Computed values

With PBEsol, we obtain for ScAlN$_2$ (Pna2$_1$) (biaxially strained by -2.25% in the (100) plane) a static dielectric constant of 14.3.
Calculations on Ti4MoN5 (C2/m) (-1% biaxial strain in the (001) plane) with GFN1-xTB (tight binding) yield a volume of 9.2 Å³/atom.
Calculations on Ba2FeInF9 (P21) with PBE+U yield a net magnetic moment of 0.31 μB/atom.
With PBE+D3, we obtain for Hg$_5$S$_3$SeTe (R3m) (biaxially strained by -4.5% in the (0001) plane) an energy relative to the unstrained cell of 26.20 meV/atom and a mean in-plane stress, positive in tension of -3.242 GPa.
Calculations on Li$_3$Zn$_4$VO$_8$ (C2/m) with PBE+U yield a formation energy of -1.97 eV/atom.
With r2SCAN, we obtain for B31 rhodium germanide (under uniaxial strain of +2.4% in the [100] direction, other dimensions fixed) a density of states within about 0.2 eV of the Fermi level of 0.459 states/eV per atom, an energy relative to the unstrained cell of 8.374 meV/atom and a uniaxial stress, positive in tension of 7.328 GPa.
Calculations on ZrNbSi4 (C2/m) with SevenNet-0 (machine-learned potential) yield a lowest optical phonon at the zone centre (negative if imaginary) of 78.19 cm⁻¹.
Calculations on MnHgSSe (P3m1) (under 2 GPa) with PBE (remark: doubtful) yield a density of states within about 0.2 eV of the Fermi level of 0.051 states/eV per atom and a spin polarisation near the Fermi level of 25.65 %.
Calculations on InGaNSb (R3m) with PBEsol yield a volume of 21.4 Å³/atom.
Measurements on FeS (α, P-62c) find a formation enthalpy of -23.9 kcal/mol (298 K). With PBE, we obtain for FeS (P63mc) (remark: doubtful) a formation energy of -0.23 eV/atom.
With AM05, we obtain for Cu$_2$ZnSnO$_4$ (P-3m1) (biaxially strained by +2.25% in the (0001) plane) a net magnetic moment of 0.00 μB/atom.
Calculations on AuAsO$_2$ (R-3m) with PET-OMat-S (machine-learned potential) yield an elastic constant C44 of 10.17 GPa, a Poisson's ratio (Hill average) of 0.400, a longitudinal speed of sound in a polycrystal of 3.974 km/s, a transverse speed of sound in a polycrystal of 1.621 km/s and an elastic Debye temperature of 222.2 K.
With PBEsol, we obtain for Zr$_7$NbN$_8$ (C2/m) (with the lattice vectors of Ti$_7$NbN$_8$) a density of states within about 0.4 eV of the Fermi level of 0.275 states/eV per atom.
Calculations on Ga$_4$TeSe$_3$ (P-3m1) (P-3m1-type order, 0% pairs of dissimilar atoms) with PET-OMAD-S+D3(BJ) (machine-learned potential) yield a formation energy of -0.43 eV/atom.
With r2SCAN, we obtain for KCoPbO$_4$ (Pnma) a largest spin moment on one atom of 2.810 μB.
Calculations on α-lead fluoride (+3.6% equibiaxial strain in (001), other strain components zero) with GLLB-SC yield a hole mass (harmonic mean over directions) of 2.516 m_e.